DFT results

Formula; Space group; System; Functional; Result
hafnium titanate (HfTiO4); I41md; +3.6% uniaxial strain along [001], other dimensions held; PBEsol; "total energy per atom referenced to zero strain 21.05 meV per atom; applied uniaxial stress (σ > 0 for tension) 15.77 GPa"
hexagonal iron germanide; P6/mmm; -1.5% biaxial strain in the (10-10) plane; MACE-MPA-0 (machine-learned potential); "total energy per atom referenced to zero strain 5.678 meV per atom; average of the two in-plane principal stresses (tension taken as positive) -4.435 GPa"
magnesium telluride (MgTe); R-3m; +1% uniaxial strain along [11-20]; vdW-DF; "total energy per atom referenced to zero strain 0.404 meV per atom; applied uniaxial stress (σ > 0 for tension) 0.328 GPa"
scheelite-type BaMoO4; I41/a; +1.5% biaxial strain in the (001) plane; PET-OMat-S (machine-learned potential); "total energy per atom referenced to zero strain 2.155 meV per atom; average of the two in-plane principal stresses (tension taken as positive) 1.288 GPa"
white tin (tin); -; +2% biaxial strain in the (110) plane, other dimensions held; PET-OMAD-S (machine-learned potential); "total energy per atom referenced to zero strain 7.690 meV per atom; average of the two in-plane principal stresses (tension taken as positive) 2.204 GPa"
GaBNAs; P-6m2; +0.5% biaxial strain in the (0001) plane; r2SCAN+D3(BJ); "total energy per atom referenced to zero strain 1.290 meV per atom; average of the two in-plane principal stresses (tension taken as positive) 2.658 GPa"
rock salt lead(II) selenide; -; -1.2% biaxial strain in the (110) plane; LDA; "total energy per atom referenced to zero strain 2.792 meV per atom; average of the two in-plane principal stresses (tension taken as positive) -1.376 GPa"
Zn3S2Te; P3m1; -1.5% biaxial strain in the (0001) plane, other dimensions held; r2SCAN; "total energy per atom referenced to zero strain 5.410 meV per atom; average of the two in-plane principal stresses (tension taken as positive) -2.517 GPa"